Within DFT-LDA, a sheet of PtSe4Sn is found to have a hole effective mass mh* harmonically averaged over directions of 0.386 m_e.
rhombohedral GaMgO4Sc in R3m was studied in GGA-PBE (remark: doubtful), where its hole effective mass mh* harmonically averaged over directions equals 1.500 m_e.
Within LDA (VWN), rhombohedral SSb2Te2 in R3m is found to have a hole effective mass mh* harmonically averaged over directions of 0.228 m_e.
Within GGA-PBE, a sheet of 2H-cadmium(II) iodide in P-3m1 (2-layer stack) is found to have a hole effective mass mh* harmonically averaged over directions of 0.584 m_e.
A sheet of MoW3S8 in R3m (1 layer) was studied in GGA-PBEsol, where its hole effective mass mh* harmonically averaged over directions equals 2.293 m_e.
monoclinic Al2InN12Sc9 in C2/m was studied in GGA-PBEsol, where its hole effective mass mh* harmonically averaged over directions equals 0.573 m_e and its alloy formation enthalpy from the R-3m parent compounds Sc3InN4 and Sc3AlN4 equals 11.21 meV/atom.
Within GGA-PBEsol, Ge4SnSiN8 in R3m is found to have a hole effective mass mh* harmonically averaged over directions of 0.714 m_e, an arithmetic mean of the Voigt and Reuss shear moduli of 162.0 GPa, an E_VRH of 393.9 GPa, an elastic constant C11 of 474.4 GPa, an elastic constant C12 of 128.8 GPa and an elastic constant C13 of 94.20 GPa.
Within r²SCAN, monoclinic Al4As2GaInP4 in C2 is found to have a hole effective mass mh* harmonically averaged over directions of 0.294 m_e, a frequency of the highest optical mode at Γ in the computed cell of 427.6 cm-1 and an alloy formation enthalpy from the Imm2 parent compounds GaAl2P2As and InAl2P2As of 1.664 meV/atom.
A sheet of orthorhombic germanium monosulfide (2-layer stack) was studied in DFT-LDA, where its hole effective mass mh* harmonically averaged over directions equals 1.430 m_e.
A sheet of monoclinic CdCl4Mn in C2/m (2-layer stack) was studied in LDA+U (remark: doubtful), where its hole effective mass mh* harmonically averaged over directions equals 1.104 m_e.
cubic Br6CsRbTe in F-43m was studied in GGA-PBE, where its hole effective mass mh* harmonically averaged over directions equals 1.968 m_e, its arithmetic mean of the Voigt and Reuss shear moduli equals 4.38 GPa, its E_VRH equals 11.18 GPa, its frequency of the highest optical mode at Γ in the computed cell equals 184.8 cm-1, its alloy formation enthalpy from the Fm-3m parent compounds Rb2TeBr6 and Cs2TeBr6 equals 0.951 meV/atom and its VRH Poisson's ratio equals 0.276.
Mg2PbO4 in Fd-3m was studied in GGA-PBE, where its hole effective mass mh* harmonically averaged over directions equals 1.577 m_e, its arithmetic mean of the Voigt and Reuss shear moduli equals 51.83 GPa, its E_VRH equals 136.7 GPa, its elastic constant C11 equals 159.8 GPa, its elastic constant C12 equals 108.2 GPa and its elastic constant C44 equals 82.46 GPa.
tetragonal AgIn2KSe4 in I-4 was studied in r²SCAN (remark: doubtful), where its hole effective mass mh* harmonically averaged over directions equals 2.695 m_e.
Within GGA-PBEsol, monoclinic LaO8ScTa2 in Cm (remark: doubtful) is found to have a hole effective mass mh* harmonically averaged over directions of 4.304 m_e.
Within GGA-PBEsol, In4Al3GaP8 in P3m1 is found to have a hole effective mass mh* harmonically averaged over directions of 0.291 m_e and an alloy formation enthalpy from the P3m1 parent compounds InGaP2 and InAlP2 of 0.149 meV/atom.
rhombohedral GeSb2Se2Te2 in R3m was studied in r²SCAN, where its hole effective mass mh* harmonically averaged over directions equals 0.779 m_e.